RPBE + a wind-force scattering model gives the hop of a single Hf impurity into an adjacent Nb vacancy in Nb (space group Im-3m, no. 229) (jump vector (0.5, 0.5, 0.5) in fractional coordinates, jump length 2.86 Å) (remark: the same calculation in r2SCAN missed its lab check; its sign is often wrong in transition metals) an electron-wind coefficient K, the wind's effective charge times the resistivity (negative if pushed along the electron flow) (current along the jump) of 76 μΩ cm.
r2SCAN + a wind-force scattering model predicts that the hop of a single Al impurity into an adjacent Ir vacancy in Ir (space group Fm-3m, no. 225) (jump vector (0, 0.5, 0.5) in fractional coordinates, jump length 2.72 Å) (remark: this method missed its lab check; its sign is often wrong in transition metals) has an electron-wind coefficient K, the wind's effective charge times the resistivity (negative if pushed along the electron flow) (current along the jump) of 48 μΩ cm.
r2SCAN + a wind-force scattering model gives the jump of one matrix osmium atom into an adjacent vacant osmium site in OsSi (space group Pm-3m, no. 221) (jump vector (1, 0, 0) in fractional coordinates, jump length 2.94 Å) (remark: this method missed its lab check; the scattering model may not suit this case; its sign is often wrong in transition metals) an electron-wind coefficient K, the wind's effective charge times the resistivity (negative if pushed along the electron flow) (current along the jump) of -612 μΩ cm.
LAK + a wind-force scattering model predicts that the jump of one host Al atom into a neighboring Al vacancy in AuAl2 (space group Fm-3m) (3.01 Å jump with fractional vector 0, 0, 0.5) (remark: the same calculation in r2SCAN missed its lab check) has an electron-wind coefficient K, the wind's effective charge times the resistivity (negative if pushed along the electron flow) (current along the jump) of -81 μΩ cm.
RPBE + a wind-force scattering model gives the hop of a single Nb impurity into an adjacent Ag vacancy in Ag (space group Fm-3m, no. 225) (jump vector (0, 0.5, 0.5) in fractional coordinates, jump length 2.9 Å) (remark: the same calculation in r2SCAN missed its lab check; not relaxed in its magnetic state) an electron-wind coefficient K, the wind's effective charge times the resistivity (negative if pushed along the electron flow) (current along the jump) of -805 μΩ cm.
PBEsol + a wind-force scattering model gives the jump of one host Al atom into a neighboring Al vacancy in Al5W (space group P6322) (2.74 Å jump with fractional vector 0, -0.33, 0.25, from the 2d Al site to the 6g Al site) (remark: the same calculation in r2SCAN missed its lab check; the calculated sign isn't robust; its sign is often wrong in transition metals) an electron-wind coefficient K, the wind's effective charge times the resistivity (negative if pushed along the electron flow) (current along the jump) of 0.000 μΩ cm.
r2SCAN + a wind-force scattering model predicts that the jump of one matrix silicon atom into an adjacent vacant silicon site in ZrSi (space group Cmcm, no. 63) (jump vector (0, -0.16, -0.5) in fractional coordinates, jump length 2.44 Å) (remark: this method missed its lab check; its sign is often wrong in transition metals) has an electron-wind coefficient K, the wind's effective charge times the resistivity (negative if pushed along the electron flow) (current along the jump) of -97 μΩ cm, an electron-wind coefficient K, the wind's effective charge times the resistivity (negative if pushed along the electron flow) (current along b) of -131 μΩ cm and an electron-wind coefficient K, the wind's effective charge times the resistivity (negative if pushed along the electron flow) (current along c) of -73 μΩ cm.
RPBE + a wind-force scattering model predicts that the hop of a single Nb impurity into an adjacent Au vacancy in Au (space group Fm-3m, no. 225) (jump vector (0, 0.5, 0.5) in fractional coordinates, jump length 2.92 Å) (remark: the same calculation in r2SCAN missed its lab check; not relaxed in its magnetic state; may depend on the cell's size) has an electron-wind coefficient K, the wind's effective charge times the resistivity (negative if pushed along the electron flow) (current along the jump) of -787 μΩ cm.
LAK + a wind-force scattering model gives the jump of one matrix aluminum atom into an adjacent vacant aluminum site in Pd2Al3 (space group P-3m1, no. 164) (migration path within the Al 2d sublattice, length 2.86 Å, fractional vector [0.33, 0.67, -0.29]) (remark: the same calculation in r2SCAN missed its lab check; its sign is often wrong in transition metals) an electron-wind coefficient K, the wind's effective charge times the resistivity (negative if pushed along the electron flow) (current along the jump) of -152 μΩ cm.
PBEsol + a wind-force scattering model predicts that the hop of a single Ni impurity into an adjacent Al vacancy in Al (space group Fm-3m, no. 225) (jump vector (0, 0.5, 0.5) in fractional coordinates, jump length 2.83 Å) (remark: the same calculation in r2SCAN missed its lab check) has an electron-wind coefficient K, the wind's effective charge times the resistivity (negative if pushed along the electron flow) (current along the jump) of -268 μΩ cm.
RPBE + a wind-force scattering model gives the hop of a single Mo impurity into an adjacent Ru vacancy in Ru (space group P63/mmc, no. 194) (jump vector (0.33, 0.67, 0.5) in fractional coordinates, jump length 2.64 Å) (remark: the same calculation in r2SCAN missed its lab check; its sign is often wrong in transition metals) an electron-wind coefficient K, the wind's effective charge times the resistivity (negative if pushed along the electron flow) (current along the jump) of 155 μΩ cm.
RPBE + a wind-force scattering model predicts that the jump of one matrix aluminum atom into an adjacent vacant aluminum site in Al3Ta (space group I4/mmm, no. 139) (2.71 Å hop from the Al 4d site to a symmetry-equivalent site, Δr = (-0.5, -0.5, 0) in fractional coordinates, D022 phase) (remark: the same calculation in r2SCAN missed its lab check; may be far off, as the crystal has few carriers; its sign is often wrong in transition metals) has an electron-wind coefficient K, the wind's effective charge times the resistivity (negative if pushed along the electron flow) (current along the jump) of -64 μΩ cm.
PBEsol + a wind-force scattering model predicts that the hop of a single Mg impurity into an adjacent Cu vacancy in Cu (space group Fm-3m, no. 225) (jump vector (0, 0.5, 0.5) in fractional coordinates, jump length 2.53 Å) (remark: the same calculation in r2SCAN missed its lab check; the calculated sign isn't robust) has an electron-wind coefficient K, the wind's effective charge times the resistivity (negative if pushed along the electron flow) (current along the jump) of -5 μΩ cm.
PBEsol + a wind-force scattering model gives the jump of one solute Cr atom into a neighboring Rh vacancy in Rh (space group Fm-3m) (2.69 Å jump with fractional vector 0, 0.5, 0.5) (remark: the same calculation in r2SCAN missed its lab check; the calculated sign isn't robust; its sign is often wrong in transition metals) an electron-wind coefficient K, the wind's effective charge times the resistivity (negative if pushed along the electron flow) (current along the jump) of 30 μΩ cm.
PBEsol + a wind-force scattering model predicts that the jump of one matrix aluminum atom into an adjacent vacant aluminum site in LiAl (space group Fd-3m, no. 227) (jump vector (-0.25, 0.25, 0.25) in fractional coordinates, jump length 2.75 Å) (remark: the same calculation in r2SCAN missed its lab check; may be far off, as the crystal has few carriers) has an electron-wind coefficient K, the wind's effective charge times the resistivity (negative if pushed along the electron flow) (current along the jump) of -245 μΩ cm.
LAK + a wind-force scattering model predicts that the jump of one matrix titanium atom into an adjacent vacant titanium site in TiSi2 (space group Cmcm, no. 63) (jump vector (0, 0, 1) in fractional coordinates, jump length 3.57 Å) (remark: the same calculation in r2SCAN missed its lab check; its sign is often wrong in transition metals) has an electron-wind coefficient K, the wind's effective charge times the resistivity (negative if pushed along the electron flow) (current along the jump) of -331 μΩ cm.
PBEsol + a wind-force scattering model predicts that the jump of one matrix aluminum atom into an adjacent vacant aluminum site in Al5Mo (space group R-3c, no. 167) (migration from Al site 12c to Al site 18e, 2.76 Å apart, Δr = (0.32, 0.33, -0.09) in reduced coordinates) (remark: the same calculation in r2SCAN missed its lab check; the calculated sign isn't robust; its sign is often wrong in transition metals) has an electron-wind coefficient K, the wind's effective charge times the resistivity (negative if pushed along the electron flow) (current along the jump) of -3 μΩ cm.
RPBE + a wind-force scattering model predicts that the jump of one matrix palladium atom into an adjacent vacant palladium site in PdSi (space group Pnma, no. 62) (jump vector (-0.5, 0, 0.12) in fractional coordinates, jump length 2.88 Å) (remark: the same calculation in r2SCAN missed its lab check; its sign is often wrong in transition metals) has an electron-wind coefficient K, the wind's effective charge times the resistivity (negative if pushed along the electron flow) (current along the jump) of -170 μΩ cm.
LAK + a wind-force scattering model predicts that the hop of a single Ga impurity into an adjacent Mo vacancy in Mo (space group Im-3m, no. 229) (jump vector (0.5, 0.5, 0.5) in fractional coordinates, jump length 2.73 Å) (remark: the same calculation in r2SCAN missed its lab check; its sign is often wrong in transition metals) has an electron-wind coefficient K, the wind's effective charge times the resistivity (negative if pushed along the electron flow) (current along the jump) of 41 μΩ cm.
LAK + a wind-force scattering model gives the jump of one matrix platinum atom into an adjacent vacant platinum site in Pt2Al3 (space group P-3m1, no. 164) (jump vector (1, 1, 0) in fractional coordinates, jump length 4.21 Å) (remark: the same calculation in r2SCAN missed its lab check; its sign is often wrong in transition metals; the jump passes through an intermediate minimum) an electron-wind coefficient K, the wind's effective charge times the resistivity (negative if pushed along the electron flow) (current along the jump) of -493 μΩ cm.
r2SCAN + a wind-force scattering model predicts that the jump of one matrix aluminum atom into an adjacent vacant aluminum site in AuAl (space group P21/m, no. 11) (hop of 2.99 Å from Al Wyckoff position 2e (closest atom Au, 2.61 Å away) to a symmetry-equivalent position, Δr = (0.16, -0.5, 0.36) in reduced coordinates of the β = 92° cell) (remark: this method missed its lab check) has an electron-wind coefficient K, the wind's effective charge times the resistivity (negative if pushed along the electron flow) (current along the jump) of -68 μΩ cm.
r2SCAN + a wind-force scattering model gives the jump of one matrix aluminum atom into an adjacent vacant aluminum site in Al6Re (space group Cmcm, no. 63) (2.69 Å hop between equivalent Al(8f) sites, fractional vector (0, 0, 0.3)) (remark: this method missed its lab check; the calculated sign isn't robust; its sign is often wrong in transition metals) an electron-wind coefficient K, the wind's effective charge times the resistivity (negative if pushed along the electron flow) (current along the jump) of 12 μΩ cm.
RPBE + a wind-force scattering model gives the hop of a single Sb impurity into an adjacent W vacancy in W (space group Im-3m, no. 229) (jump vector (0.5, 0.5, 0.5) in fractional coordinates, jump length 2.74 Å) (remark: the same calculation in r2SCAN missed its lab check; its sign is often wrong in transition metals) an electron-wind coefficient K, the wind's effective charge times the resistivity (negative if pushed along the electron flow) (current along the jump) of 61 μΩ cm.
PBEsol + a wind-force scattering model gives the jump of one host Al atom into a neighboring Al vacancy in Al8Mo3 (space group C2/m) (2.65 Å jump with fractional vector -0.04, -0.5, 0.18, from the 4i Al site whose nearest neighbor is Al at 2.65 Å to an equivalent one, cell with β = 101°) (remark: the same calculation in r2SCAN missed its lab check; the scattering model may not suit this case; may be far off, as the crystal has few carriers; the calculated sign isn't robust; its sign is often wrong in transition metals) an electron-wind coefficient K, the wind's effective charge times the resistivity (negative if pushed along the electron flow) (current along the jump) of -379 μΩ cm.
r2SCAN + a wind-force scattering model predicts that the jump of one matrix nickel atom into an adjacent vacant nickel site in Al3Ni (space group Pnma, no. 62) (jump vector (0.26, 0.5, 0.11) in fractional coordinates, jump length 4.07 Å) (remark: this method missed its lab check; its sign is often wrong in transition metals; the jump passes through an intermediate minimum) has an electron-wind coefficient K, the wind's effective charge times the resistivity (negative if pushed along the electron flow) (current along the jump) of -295 μΩ cm, an electron-wind coefficient K, the wind's effective charge times the resistivity (negative if pushed along the electron flow) (current along a) of -427 μΩ cm and an electron-wind coefficient K, the wind's effective charge times the resistivity (negative if pushed along the electron flow) (current along b) of -272 μΩ cm.
RPBE + a wind-force scattering model gives the jump of one host Al atom into a neighboring Al vacancy in Ni2Al3 (space group P-3m1) (2.88 Å jump with fractional vector 0.33, 0.67, -0.35, from the 1a Al site to the 2d Al site) (remark: the same calculation in r2SCAN missed its lab check; its sign is often wrong in transition metals) an electron-wind coefficient K, the wind's effective charge times the resistivity (negative if pushed along the electron flow) (current along the jump) of -86 μΩ cm.
RPBE + a wind-force scattering model gives the jump of one matrix rhodium atom into an adjacent vacant rhodium site in RhSi (space group Pnma, no. 62) (jump vector (0, -0.5, 0.4) in fractional coordinates, jump length 3.01 Å) (remark: the same calculation in r2SCAN missed its lab check; may be far off, as the crystal has few carriers; its sign is often wrong in transition metals) an electron-wind coefficient K, the wind's effective charge times the resistivity (negative if pushed along the electron flow) (current along the jump) of 38 μΩ cm.
r2SCAN + a wind-force scattering model gives the jump of one matrix iridium atom into an adjacent vacant iridium site in IrAl (space group Pm-3m, no. 221) (jump vector (1, 0, 0) in fractional coordinates, jump length 2.99 Å) (remark: this method missed its lab check; the calculated sign isn't robust; its sign is often wrong in transition metals) an electron-wind coefficient K, the wind's effective charge times the resistivity (negative if pushed along the electron flow) (current along the jump) of 18 μΩ cm.
PBEsol + a wind-force scattering model gives the jump of one matrix nickel atom into an adjacent vacant nickel site in Ni2Si (space group Pnma, no. 62) (diffusion step of 2.54 Å between crystallographically equivalent Ni sites on 4c, each with Si as closest atom at 2.32 Å, displacement -0.5, 0, -0.09 in lattice coordinates) (remark: the same calculation in r2SCAN missed its lab check; its sign is often wrong in transition metals) an electron-wind coefficient K, the wind's effective charge times the resistivity (negative if pushed along the electron flow) (current along the jump) of -168 μΩ cm.
RPBE + a wind-force scattering model predicts that the jump of one matrix silicon atom into an adjacent vacant silicon site in YSi (space group Cmcm, no. 63) (jump vector (0, -0.15, -0.5) in fractional coordinates, jump length 2.5 Å) (remark: the same calculation in r2SCAN missed its lab check; not relaxed in its magnetic state; its sign is often wrong in transition metals) has an electron-wind coefficient K, the wind's effective charge times the resistivity (negative if pushed along the electron flow) (current along the jump) of 84 μΩ cm.
RPBE + a wind-force scattering model gives the jump of one matrix platinum atom into an adjacent vacant platinum site in PtAl2 (space group Fm-3m, no. 225) (jump vector (0, 0.5, 0.5) in fractional coordinates, jump length 4.18 Å) (remark: the same calculation in r2SCAN missed its lab check; its sign is often wrong in transition metals; the jump passes through an intermediate minimum) an electron-wind coefficient K, the wind's effective charge times the resistivity (negative if pushed along the electron flow) (current along the jump) of -326 μΩ cm.
RPBE + a wind-force scattering model predicts that the hop of a single Ti impurity into an adjacent Ta vacancy in Ta (space group Im-3m, no. 229) (jump vector (0.5, 0.5, 0.5) in fractional coordinates, jump length 2.86 Å) (remark: the same calculation in r2SCAN missed its lab check; its sign is often wrong in transition metals) has an electron-wind coefficient K, the wind's effective charge times the resistivity (negative if pushed along the electron flow) (current along the jump) of 56 μΩ cm.